First-principles data

Q: What does SOGGA give for Na₂TeF₆ [No. 149]?
A: The onset of the high-absorption region (α ≥ 10/μm) is 3.926 eV, the 589 nm reflectivity is 7.087 %, the refractive index n (λ = 589 nm) is 1.726, the optical constant k at λ = 589 nm is 0.000, the refractive index n (λ = 193 nm) is 1.679 and the optical constant k at λ = 193 nm is 0.153.

Q: What does DFT (PBEsol) give for Ge₄RuP₄ [No. 1] (under uniaxial strain of -2.25% in the [100] direction, other dimensions fixed)?
A: The conduction-band effective mass is 0.22 mₑ.

Task: estimate the PBE0 result for Ta₄Ir₅P₅ [No. 82] (at a pressure of 4 GPa).
Answer: computed Eg (direct) 2.475 eV

Q: What does hybrid DFT (HSE06) give for LaIr₂Zn₂ [No. 139]?
A: The mean atomic volume is 19 A^3/atom.

Q: What does SCAN+rVV10 give for K₂HfPoO₆ [No. 225]?
A: The conduction-band effective mass is 0.33 mₑ.

Q: What does WC give for Sc₂MnCuGa₄ [No. 38]?
A: The N(E) within ~0.2 eV of EF is 0.559 states/eV per atom, the spin polarisation in the vicinity of the Fermi level is -37.50 % and the max. atomic spin moment ms is 2.319 μ_B.

Q: What does vdW-DF2 give for Ba2CoCuN2 [Pmmm]?
A: The N(E) within ~0.4 eV of EF is 0.515 states/eV per atom and the max. atomic spin moment ms is 1.041 μ_B.

Task: estimate the PBEsol+DMFT result for Ru₃NiAl₆ [No. 38].
Answer: computed electronic band gap 0.0 eV